Simulation summary

crystal; system; method; remark; result
gas-phase reaction Mo(CH2CHCHCH2)3 → Mo(CH2CHCHCH2)2 + CH2CHCHCH2; -; a collision-limit estimate on r2SCAN-D4//PBE0-D3(BJ) with Lindemann falloff; "not checked against measurements; a ground state's spin is unsure; the products need a change of spin"; lg(k_upper / s⁻¹) at 300 °C, 100 Pa of N2 5.9
model 2 of the a-SiO2/a-InGaZnO4 interface with a nearby O vacancy and added N; z = 6.6 Å into amorphous InGaZnO4, with z = 0 at interface 1; TASK; "one site in one model; a metastable level in HSE06; the glass itself may hold the carrier; the same calculation in HSE06 missed its lab check"; E(0/-1) − EV, with EV of amorphous InGaZnO4 0.40 eV
alpha-dibismuth tritelluride; boron at an interstitial site (B_i), Δμi = 0 for all elements, relative to the elemental phases; r2SCAN+rVV10 with HSE06 band edges; "a lower state may be missing; not checked against measurements"; "defect formation energy at mid-gap 2.25 eV; thermodynamically stable charge state at EF = E_VBM + Eg/2 3 e"
a-Al2O3 with an OH site density of 7.2 sites/nm²; "isopropoxodimethylaluminium adsorbed on a full inhibitor layer of acetic acid (bound by AcOH + OH* → C2H3O2* + H2O; 5.4 per nm²), lateral cell area 1.11 nm², under 10 Pa of gas"; transition-state theory on r2SCAN+rVV10; "not checked against measurements; one patch of a glass that a learned potential made; the reference layer relaxed to a lower form; the slab has a lower form; with estimated vibrations"; log₁₀ of the equilibrium fractional surface coverage of the undissociated molecule at 250 °C, reactions excluded -4.6
elemental silicon-I; diffusion of interstitial iron, path: the lowest for long-range travel, charge 0; r2SCAN; this method missed its lab check; "pressure derivative of the migration barrier, dE_m/dP 6.3 Å³; rate of change of the diffusion barrier with equibiaxial tensile strain in the (001) plane, lowest value over orientations -49 meV/%; biaxial strain sensitivity of the activation energy for migration, (001) plane, tension positive, signed maximum over orientations -47 meV/%; lowest (signed) strain coefficient of the migration energy among orientations, under uniaxial tension along [110] -34 meV/%; highest change in migration barrier per unit tensile strain over all orientations, uniaxial stress along [110] -12 meV/%"
CF adsorbed on TiN(111), with a full layer of NH in the places of the next N; coverage 1.08 per nm², intact; r2SCAN+rVV10; "an idealized termination; at best metastable, as a reacted form is lower in r2SCAN+rVV10; a bond of the surface opens"; "shortest C(adsorbate)-Ti(surface) bond length 2.12 Å; shortest C(adsorbate)-N(surface) bond length 1.28 Å; largest C-F bond length change, adsorbed minus free molecule 0.101 Å"
the reaction Ru(hfac)2* → Ru(CF3C(O)CC(CF3)O)(hfac)* + H* on Ru(0001); hfac: hexafluoroacetylacetonate; harmonic transition-state theory on optB88-vdW//rev-vdW-DF2; the same calculation in rev-vdW-DF2 missed its lab check on barriers; "log10(kf/s⁻¹) at 200 °C 0.4; log10(kf/s⁻¹) at 300 °C 2.8; log10(kf/s⁻¹) at 400 °C 4.5; common logarithm of the rate constant of the back reaction in s⁻¹ per site, at 300 °C and unit coverages 2.9"
Mg-doped polar orthorhombic Hf0.5Zr0.5O2 (Pca2₁) with Mg on 3.12% of cation sites and charge-compensating vacancies on 1.56% of O sites; film orientation (111), +2% biaxial strain, single quasi-random Zr16Hf15MgO63 supercell, lowest unconstrained path located for switching 32 formula units; HSE06 on r2SCAN+rVV10 geometries; "not checked against measurements; the saddle is unconfirmed"; energy barrier to polarisation reversal, ΔEb 22.8 meV per formula unit